DFT results

HSE06 gives an N vacancy near the interface of SiO2 on Si3N4 (model 2) (at a depth of 0.0 Å in amorphous Si3N4 from interface 1) (remark: one site in one model; shallow levels aren't counted; the defect moves or rebonds away from this site; includes a wider rearrangement of the stack; its rebonding leaves an atom further out short of a bond) a preferred charge state for a Fermi level at the valence band top of amorphous Si3N4 of 3 e and a most stable charge state when EF lies at the CBM of a-Si3N4 of -1 e.